DFT results

Q: What does LAK on r2SCAN geometries give for an In atom (bonded to 4 O; 2.87 Å from the defect) at interstitial H (charge -1; as H on metal; nearest metals Zn at 1.7 Å, In at 1.9 Å, Zn at 2.9 Å, In at 2.9 Å and In at 3.4 Å) in amorphous InGaZnO₄ with a low mass density of 5.53 g cm⁻³ (remark: such values missed their lab check, which had only other elements; a learned potential made the glass; usually not the lowest form at this charge)?
A: The ¹¹⁵In NQCC (C_Q) is -149 MHz.